Simulation summary

The reaction MoOCl4 → MoOCl3* + Cl* at a full inhibitor layer of butylphosphonic acid (bound by BuPO3H2 → PC4H10O3* + ½ H2; 5.9 per nm²), less one molecule per cell, on bare molybdenum(110) (1.54 nm² cell) was studied in r2SCAN+rVV10 (remark: not checked against measurements; a product has no bond to the surface, and might desorb; the inhibitors move aside, over an unknown barrier; the reference layer relaxed to a lower form), where its reaction energy before product desorption, relative to the separated reactants equals -2.44 eV. Within rev-vdW-DF2, the dissociation of HfCl3* into HfCl2* and Cl* on the Si-terminated HfSi(210) surface (lattice parameters b < c < a) (remark: this method puts whole depositions too far uphill) is found to have a reaction energy E_rxn, non-interacting separate adsorbates of 0.56 eV. Within r2SCAN+rVV10//rev-vdW-DF2, the dissociation of adsorbed HCl into adsorbed Cl and H on the Si-terminated (112) surface of tetragonal MoSi2 at an initial oxygen coverage of 14.5 atoms/nm² (1.24 nm² cell) (remark: not checked against measurements; the surface itself rearranges; the layer rearranges into a higher form than its reference, and a lower one may exist; the layer has a lower arrangement that the search missed; may include a further rebuilding of the surface) is found to have a reaction energy E_rxn, non-interacting separate adsorbates of -1.56 eV. Within rev-vdW-DF2, MoO(NH)(OH)* → MoO(NH)* + OH* on the Mo/N-terminated β-Mo2N(001) surface (remark: this method puts whole depositions too far uphill) is found to have a reaction energy E_rxn, non-interacting separate adsorbates of -0.04 eV. the reaction Al(CH3)2(Cp)* → Al(CH3)(Cp)* + CH3* on Al/Ir-terminated IrAl(110) was studied in optB88-vdW//rev-vdW-DF2 (remark: this method puts whole depositions too far uphill), where its reaction energy E_rxn, non-interacting separate adsorbates equals -0.27 eV. Within RPBE//rev-vdW-DF2, the reaction TiCpCl* → TiCl* + (Cp)* on N/Ti-terminated TiN(100) (remark: this method puts whole depositions too far uphill) is found to have a reaction energy E_rxn, non-interacting separate adsorbates of 2.06 eV. Within HSE06-D3(BJ)//r2SCAN+rVV10, the reaction O-H* + Ru(EtCp)2 → O-Ru(EtCp)* + EtCpH (Ru(EtCp)2 = bis(ethylcyclopentadienyl)ruthenium) at a full inhibitor layer of butyltrihydroxysilane (bound by Si(nBu)(OH)3 + H* → SiC4H11O2* + H2O; 2.8 per nm²) on amorphous SiO2 surface bearing 4.1 OH groups per nm² (1.45 nm² cell) (remark: not checked against measurements; one patch of a glass that a learned potential made; the slab has a lower form) is found to have a reaction energy before product desorption, relative to the separated reactants of 1.86 eV and a ΔEr for non-interacting reactants going to non-interacting products of 1.71 eV. The reaction Hf(OtBu)4 → Hf(OtBu)3* + OtBu* (Hf(OtBu)4 = tetrakis(tert-butoxo)hafnium) on bare platinum(111) (1.67 nm² cell) was studied in r2SCAN+rVV10 (remark: not checked against measurements; its electronic state is in doubt), where its reaction energy before product desorption, relative to the separated reactants equals -2.73 eV. Within HSE06-D3(BJ)//r2SCAN+rVV10, the reaction OH* + Hacac → acac* + H2O (Hacac = acetylacetone (enol)) on hydroxylated monoclinic ZrO2(-111) facet bearing 4.5 bridging OH groups per square nanometer (1.33 nm² cell) (remark: not checked against measurements) is found to have a reaction energy before product desorption, relative to the separated reactants of -1.60 eV, a ΔEr for non-interacting reactants going to non-interacting products of -0.56 eV, an overall reaction energy, separated reactants to separated products (annealed surface) of -0.72 eV and an energy of desorption of the volatile product of 1.05 eV. Within optB88-vdW//rev-vdW-DF2, the reaction Ti(N(CH3)2)2Cl2* → Ti(N(CH3)2)Cl2* + N(CH3)2* on Si-terminated C54-TiSi2(111) precovered with 17.6 Si per nm² (1.36 nm² cell) (remark: this method puts whole depositions too far uphill; the surface itself rearranges; the layer rearranges into a lower form than its reference; the layer has a lower arrangement that the search missed; the search may have missed a lower arrangement of the layer) is found to have a reaction energy E_rxn, non-interacting separate adsorbates of -1.66 eV. The reaction AlMe3 → C3H8Al* + H* (by C-H scission; AlMe3 = trimethylaluminium) at a full inhibitor layer of butanethiol (bound by BuSH → C4H9* + S* + ½ H2; 2.7 per nm²) on bare W(110) (1.48 nm² cell) was studied in rev-vdW-DF2//r2SCAN+rVV10 (remark: not checked against measurements; its electronic state is in doubt; the inhibitors move aside, over an unknown barrier), where its reaction energy before product desorption, relative to the separated reactants equals -1.17 eV. The reaction [C5HF6O2]* + MoCl5 → Cl* + [C5HF6O2]MoCl4 at a full inhibitor layer of hexafluoroacetylacetone (enol) (bound by Hhfac + NH2* → C5HO2F6* + NH3; 1.7 per nm²), less one molecule per cell, on amorphous Si3N4 film surface with NH2 and NH site densities of 4.3 and 4.3 nm⁻², respectively (1.16 nm² cell) was studied in HSE06-D3(BJ)//r2SCAN+rVV10 (remark: not checked against measurements; its edge-sharing tetrahedra may be unusually reactive; its electronic state is in doubt; one patch of a glass that a learned potential made; other bonds change too; the slab has a lower form), where its reaction energy before product desorption, relative to the separated reactants equals -1.01 eV.